Computed values

| compound | space group | case | functional | remark | result |
|---|---|---|---|---|---|
| molybdenum (Mo) | No. 229 | large monolayer-high island on the (211) surface, unreconstructed, Wulff shape at 0 K from the step along [-111], the step along [01-1] (that of faces tilted towards (111)) and the step along [0-11] (that of faces tilted towards (100)) | r2SCAN+rVV10 on rescaled PBEsol geometries | this method missed its lab check; not converged with the slab's thickness or the k-mesh | greatest island width divided by narrowest island width 1.59; proportion of the island's total edge length in steps running along [-111] 55 %; relative contribution to the island's boundary length from step edges along [01-1] (as on surfaces offcut toward (111)) 22 %; relative contribution to the island's boundary length from step edges along [0-11] (as on surfaces offcut toward (100)) 22 % |
| nickel monoaluminide (NiAl) | No. 221 | large monolayer-high island on the (110) surface, unreconstructed, Wulff shape at 0 K from the step along [1-10], the step along [1-11] and the step along [001] | r2SCAN+rVV10 on rescaled PBEsol geometries | this method missed its lab check | greatest island width divided by narrowest island width 1.47; proportion of the island's total edge length in steps running along [1-10] 41 %; proportion of the island's total edge length in steps running along [1-11] 7 %; proportion of the island's total edge length in steps running along [001] 51 % |